Simulation summary

[r2SCAN+rVV10] La6SbSi2Te3 (C2/m): volume = 33.1 Å^3/atom
[r²SCAN] HfIr2Si2 (I4/mmm): real part of the relative permittivity at 633 nm = -0.58, imaginary part of the dielectric function at 633 nm = 16
[r²SCAN] AgTiZr2 (P4/mmm): D(E_F) = 0.80 per eV per atom
[r2SCAN+rVV10 shifted to the HSE06 gap] InSbTe3 (R3m): real part of the refractive index at 589 nm with the electric field perpendicular to c = 4.38, refractive index for 589 nm light polarised parallel to the c-axis = 4.68
[r2SCAN+U] BaF7NiZn (P2_1/c): electron effective mass at 16° from the normal to the ab plane = 6.7 m₀, electron mass parallel to the b-axis = 17 m₀, effective mass m_n* for electrons 16° away from the a axis = 21 m₀
[r²SCAN] Ag(AsF6)F (Pnma): pressure coefficient of the band gap dE_g/dP = 11.0 meV/GPa, calculated volume deformation potential of the band gap a_V = -0.28 eV, calculated derivative of the smallest direct gap with respect to ln V = -0.79 eV, fractional change in magnetic moment per fractional change in volume = -0.56, bulk modulus B = 25.3 GPa
[r2SCAN+rVV10] GaLa5Te4 (I4/m): Ga 4p PDOS per atom integrated over occupied states = 2.3, centre of gravity of the occupied Ga 4p states with respect to the Fermi energy = -0.88 eV, Te 5s PDOS per atom integrated over occupied states = 1.6, centre of gravity of the occupied Te 5s states with respect to the Fermi energy = -12.06 eV, Te 5p PDOS per atom integrated over occupied states = 4.4, centre of gravity of the occupied Te 5p states with respect to the Fermi energy = -3.80 eV
[r2SCAN+rVV10] C14H16N2O6Zn (P-1): E_f = -0.44 eV per atom
[r2SCAN+rVV10] InPaTe4Tl2 (P2/m): D(E_F) = 0.35 per eV per atom
[r²SCAN] BiCaO12P3Ti (R3c): P 3p PDOS per atom integrated over occupied states = 1.0, normalized first moment of the occupied P 3p projected density of states about the VBM = -5.75 eV, O 2p PDOS per atom integrated over occupied states = 5.0, normalized first moment of the occupied O 2p projected density of states about the VBM = -3.55 eV
[r2SCAN+rVV10] BiGdOSe2 (P4/nmm): electron effective mass m* = 0.20 m₀
[r²SCAN] Ir6TiW (P-6m2): D(E_F) = 0.36 per eV per atom